low-density amorphous InGaZnO₄ (5.53 g/cm³), O atom (bonded to 3 In at 2.03 to 2.09 Å), defect-free, quenched sample 8
functional: LAK on r2SCAN geometries
remark: such values missed their lab check; a learned potential made the glass
¹⁷O C_Q: 4.09 MHz